First-principles data

gas-phase dissociation YH(OMe)2⁺ (rearranged) → Y(OMe)2 + H⁺
functional: ωB97M-V//ωB97X-D3(BJ)
remark: not checked against measurements
dissociation energy at 0 K: 9.08 eV